Calculated properties

non-crystalline InGaZnO4 carrying 6.9 OH per nm² of surface, O atom (bonded to Mo, and to Zn of the surface) of intact adsorbed MoO2Cl2, coverage 0.86 per nm²
functional: r2SCAN ΔSCF on r2SCAN+rVV10 geometries
remark: not checked against measurements; one small patch, and a learned potential made the glass; the surface is metastable, as it has a lower form; partly dissociated, with a bond stretched by over 18%; at best metastable, as a reacted form is lower; a bond of the surface opens
O 1s binding energy shift relative to O bonded to Mo in gas-phase MoO2Cl2: -2.55 eV
O 1s binding-energy shift excluding final-state relaxation, relative to O bound to Mo in gaseous MoO2Cl2: -1.06 eV
O 1s final-state shift (screening part only) vs. Mo-bonded O in MoO2Cl2(g): -1.49 eV

(101) face of alpha-cristobalite SiO2 carrying 4.9 hydroxyls per square nanometre as single silanols, C atom (in a molecule with no bond to the surface; bonded to 2 H, N and C; one of 3 alike) of intact adsorbed NEt3, coverage 0.61 per nm²
functional: r2SCAN ΔSCF on r2SCAN+rVV10 geometries
remark: its lab check passed, but had no case like this
C 1s BE (vs. E_vac of the adsorbate-free surface, one-point calibration to experiment): 291.52 eV